{"compound": "Cu1 F4 K2", "space_group": "I4/mmm", "method": "r²SCAN+rVV10", "largest site-resolved magnetic moment [Bohr magnetons]": 0.77, "magnetization [T]": 0.11, "magnitude of the spin polarisation of the Fermi-level density of states [%]": 100, "magnetic energy difference ΔE = E_other − EFM (lowest-energy other order) [meV per magnetic atom]": 0.0}
{"compound": "Li3 Nb1 Se4", "space_group": "P-43m", "method": "r²SCAN", "mean atomic volume [A^3/atom]": 30.8}